Simulation summary

1. Cu2NiPd(10-10) surface [R-3m], 6.7 Å thick film: r2SCAN meta-GGA N(E) within ~0.2 eV of E_F 0.713 states/eV per atom, spin polarization near the Fermi level -43.81 %, highest spin moment of any atom 0.876 μ_B
2. Fe4Pt5(1 1 0) surface [I4/mmm], 17.0 Å thick film: r2SCAN meta-GGA N(E) within ~0.2 eV of E_F 0.762 states/eV per atom, spin polarization near the Fermi level -51.79 %, highest spin moment of any atom 3.452 μ_B